transition-state theory on rev-vdW-DF2//r2SCAN+rVV10 (no better than guessing on published processes) gives the initial uptake of MoCl5 with no inhibitor on bare Mo(110) versus amorphous Si3N4 with 4.3 F and 4.3 NH per nm² (gas-phase precursor at a pressure of 10 Pa) (remark: this method missed its lab check on sticking probabilities; first steps on ideal surfaces, not a film's selectivity; one patch of a glass that a learned potential made; the limits are for a further step that takes 1 s or no time; the slab has a lower form; this approach missed its lab check on selectivity; uptake on Mo(110) may be too high) a lower limit of log10 of the uptake rate on Mo(110) over that on fluorinated Si3N4 (250 °C) of 1.5, a lower limit of log10 of the uptake rate on Mo(110) over that on fluorinated Si3N4 (400 °C) of 2.2, a lower limit of log10 of the uptake rate on Mo(110) over that on fluorinated Si3N4 (550 °C) of 2.5, a upper limit of log10 of the uptake rate on Mo(110) over that on fluorinated Si3N4 (250 °C) of 4.8, a upper limit of log10 of the uptake rate on Mo(110) over that on fluorinated Si3N4 (400 °C) of 4.7 and a upper limit of log10 of the uptake rate on Mo(110) over that on fluorinated Si3N4 (550 °C) of 4.6.